DFT results

HSE run on BaPtNi (space group Imma) finished: density of states within about 0.4 eV of the Fermi level = 0.282 states/eV per atom, highest zone-centre vibration of the computed cell = 165.0 cm⁻¹
AM05 run on NbVN2 (space group Pmm2), 1 + 1 superlattice finished: density of states within about 0.4 eV of the Fermi level = 0.191 states/eV per atom
rVV10 run on ZrMo₃S₆Te₂ (space group P3m1) finished: density of states within about 0.4 eV of the Fermi level = 0.239 states/eV per atom, shear modulus (Hill average) = 24.24 GPa, Young's modulus (Hill average) = 62.59 GPa, elastic constant C11 = 147.6 GPa, elastic constant C12 = 52.32 GPa, elastic constant C13 = 13.92 GPa
r²SCAN run on SrCu₂O₃ (space group Pmmn), uniaxially strained by -1.5% along [001] finished: density of states within about 0.4 eV of the Fermi level = 0.297 states/eV per atom, energy relative to the unstrained cell = 0.988 meV/atom, uniaxial stress, positive in tension = -1.577 GPa